Calculated properties

Formula	System	Functional	Remark	Result
cleavage of the Ge–H bond in the Ge(GeH₃)₂(SiH₃)–H cluster model of SiGe by OH⁻ in aqueous solution	3 further explicit waters, etchant at 1 mol/L, direct path with no adduct	ωB97M-V/SMD//B3LYP-D4	this method missed its lab check; ωB97M-V's barriers for Ge and SiGe are far above those from measured etch rates	Gibbs energy barrier at 25 °C (largest rise from the reactants or any minimum reached first) 124.3 kJ/mol; log10 of the Eyring rate per bond in s⁻¹ (25 °C, 1 mol/L of etchant) -9.0; log10 of the second-order Eyring rate constant per bond in L mol⁻¹ s⁻¹ (25 °C, dilute limit) -9.0
Si-Si bond cleavage in SiH₂(SiH₃)-SiH₃ (a cluster model of silicon) by NH₂O⁻ in aqueous solution	3 further explicit waters, etchant at 1 mol/L, associative path	LC-ωPBE-D3(BJ)/SMD//B3LYP-D4	this method missed its lab check	Gibbs energy barrier at 25 °C (largest rise from the reactants or any minimum reached first) 81.1 kJ/mol; log10 of the Eyring rate per bond in s⁻¹ (25 °C, 1 mol/L of etchant) -1.4
HCl attack on a Ga(OH)₂(H₂O)-NH₂ cluster representing GaN with Ga–N bond rupture in aqueous medium	3 further explicit waters, etchant at 1 mol/L, its parts already together, a path on which the metal first binds the new group	PBE0-D3(BJ)/SMD//B3LYP-D4	this method missed its lab check; the metal has fewer neighbors than in many solids, so may react far more easily than its film; the metal may hold too few waters; ωB97M-V's barriers on metals are below measured ones	Gibbs energy barrier at 25 °C (largest rise from the reactants or any minimum reached first) 42.9 kJ/mol; log10 of the Eyring rate per bond in s⁻¹ (25 °C, 1 mol/L of preassociated etchant) 5.3
the aqueous cleavage of the In-As bond of In(OH)2(H2O)-AsH2 (a cluster model of InAs) by HBr	3 further explicit waters, etchant at 1 mol/L, its parts already together, a path on which the metal first binds the new group	ωB97M-V/SMD//B3LYP-D4	this method missed its lab check; the metal has fewer neighbors than in many solids, so may react far more easily than its film; the metal may hold too few waters; ωB97M-V's barriers on metals are below measured ones	Gibbs energy barrier at 25 °C (largest rise from the reactants or any minimum reached first) 102.7 kJ/mol; log10 of the Eyring rate per bond in s⁻¹ (25 °C, 1 mol/L of preassociated etchant) -5.2
the aqueous cleavage of the Si-N bond of Si(NH2)2F-NHSiH3 (a cluster model of silicon nitride) by water	2 further explicit waters, in pure water, associative path	PBE0-D3(BJ)/SMD//B3LYP-D4	this method missed its lab check; ωB97M-V's Si-N barriers are far below those from measured etch rates	Gibbs energy barrier at 25 °C (largest rise from the reactants or any minimum reached first) 59.1 kJ/mol; log10 of the Eyring rate per bond in s⁻¹ (25 °C, in pure water) 2.4
the aqueous cleavage of the Si-O bond of Si(OH)2F-OSiH3 (a cluster model of SiO2) by water (helped by ethylenediamine)	3 further explicit waters, etchant at 1 mol/L, an alternative to the lowest path found, associative path	PBE0-D3(BJ)/SMD//B3LYP-D4	this method missed its lab check	Gibbs energy barrier at 25 °C (largest rise from the reactants or any minimum reached first) 52.6 kJ/mol
the aqueous cleavage of the Ge-H bond of GeH(SiH3)2-H (a cluster model of SiGe) by HF2⁻	3 further explicit waters, etchant at 1 mol/L, direct path with no adduct	ωB97M-V/SMD//B3LYP-D4	this method missed its lab check; ωB97M-V's barriers for Ge and SiGe are far above those from measured etch rates	Gibbs energy barrier at 25 °C (largest rise from the reactants or any minimum reached first) 134.4 kJ/mol; log10 of the Eyring rate per bond in s⁻¹ (25 °C, 1 mol/L of etchant) -10.7; log10 of the second-order Eyring rate constant per bond in L mol⁻¹ s⁻¹ (25 °C, dilute limit) -10.7
aqueous-phase oxidation of Si(GeH₃)(OH)₂-GeH₃ (a model cluster for SiGe) with H₂O₂ at the Si-Ge bond	3 further explicit waters, etchant at 1 mol/L, multistep oxidation	LC-ωPBE-D3(BJ)/SMD//B3LYP-D4	this method missed its lab check; ωB97M-V's barriers for Ge and SiGe are far above those from measured etch rates	Gibbs energy barrier at 25 °C (largest rise from the reactants or any minimum reached first) 121.7 kJ/mol; log10 of the Eyring rate per bond in s⁻¹ (25 °C, 1 mol/L of etchant) -8.5
aqueous Si-Si hydrolysis in SiGeSn modeled as the Si(SiH₃)(SnH₃)(OH)-SiH₃ cluster	3 further explicit waters, in pure water, direct path with no adduct	LC-ωPBE-D3(BJ)/SMD//B3LYP-D4	this method missed its lab check	Gibbs energy barrier at 25 °C (largest rise from the reactants or any minimum reached first) 129.1 kJ/mol; log10 of the Eyring rate per bond in s⁻¹ (25 °C, in pure water) -9.8
the aqueous cleavage of the Si-C bond of Si(OSiH3)2(OH)-CH3 (a cluster model of a low-k organosilicate) by acid hydrolysis with H3O⁺	3 further explicit waters, etchant at 1 mol/L, an alternative to the lowest path found, direct path with no adduct	PBE0-D3(BJ)/SMD//B3LYP-D4	this method missed its lab check; rough, as a constrained structure stands in for a saddle; probably too high, as the hydronium must stay beside the bond	Gibbs energy barrier at 25 °C (largest rise from the reactants or any minimum reached first) 185.9 kJ/mol
aqueous reaction in which the HO₂⁻ anion oxidizes the silicon–tin bond of the SiGeSn model cluster SiF₃-SnH₃	3 further explicit waters, etchant at 1 mol/L, multistep oxidation	ωB97M-V/SMD//B3LYP-D4	this method missed its lab check; B3LYP-D4 and ωB97M-V disagree, so the saddle may be misplaced	Gibbs energy barrier at 25 °C (largest rise from the reactants or any minimum reached first, even off the path) 44.4 kJ/mol; log10 of the Eyring rate per bond in s⁻¹ (25 °C, 1 mol/L of etchant) 5.0
Si-Si bond cleavage in Si(OH)₃-SiH₃ (a cluster model of silicon) by F⁻ in aqueous solution	3 further explicit waters, etchant at 1 mol/L, associative path	DLPNO-CCSD(T)/CBS//B3LYP-D4 plus ωB97M-V/SMD solvation	this method missed its lab check	Gibbs energy barrier at 25 °C (largest rise from the reactants or any minimum reached first) 55.3 kJ/mol; log10 of the Eyring rate per bond in s⁻¹ (25 °C, 1 mol/L of etchant) 3.1